{"formula": "Na10Be4Si4O17", "sg": "P-43m", "xc": "HSE", "calculated energy band gap [eV]": 5.9}
{"formula": "RbAg2(CO3)2", "sg": "P-1", "xc": "r²SCAN", "calculated energy band gap [eV]": 0.0}
{"formula": "PtInSb", "sg": "F-43m", "xc": "r²SCAN", "calculated energy band gap [eV]": 0.0}
{"formula": "Ca2Ir2Ge2C", "sg": "C2/m", "xc": "r²SCAN", "calculated energy band gap [eV]": 0.0}
{"formula": "Hf2CoSi2", "sg": "P4/mbm", "xc": "r²SCAN", "calculated energy band gap [eV]": 0.0}
{"formula": "LaPdAuSn", "sg": "P63mc", "xc": "HSE", "calculated energy band gap [eV]": 0.0}
{"formula": "CaTe2", "sg": "Pa-3", "xc": "HSE", "calculated energy band gap [eV]": 2.6}
{"formula": "Ba2ZnO3", "sg": "C2/c", "xc": "HSE", "calculated energy band gap [eV]": 4.4}